revPBE gives eta2-AlCu (100) (space group C2/m, monoclinic) (15.9 Å thick film) a near-Fermi-level density of states (DOS, window half-width ≈ 0.2 eV) of 0.255 states/eV per atom.